First-principles data

Crystal & Space group & System & Method & Strain energy Es [meV atom⁻¹] & Average in-plane normal stress (+ tensile, − compressive) [GPa] \\
\hline
w-BN & P63mc & -0.75% biaxial strain in the (0001) plane & PET-OMAD-S (machine-learned potential) & 2.172 & -8.003 \\